NiLi3Si (R3m); PBEsol; ρ_el-ph (T = 300 K, lowest-resistivity direction): 7.79 uOhm cm; maximum-to-minimum directional resistivity ratio: 23.75; phonon contribution to the electrical resistivity at 77 K (Ziman formula): 1.25 uOhm cm; phonon-limited TCR at 300 K: 0.40 % per K; electron mean free time in the Drude model at 300 K: 19.3 fs; PBEsol plasma energy: 4.71 eV
TaSiAs (P4/nmm); PBEsol; ρ_el-ph (T = 300 K, lowest-resistivity direction): 34.33 uOhm cm; maximum-to-minimum directional resistivity ratio: 1.16; phonon contribution to the electrical resistivity at 77 K (Ziman formula): 5.20 uOhm cm; phonon-limited TCR at 300 K: 0.377 % per K; electron mean free time in the Drude model at 300 K: 17.7 fs; PBEsol plasma energy: 2.71 eV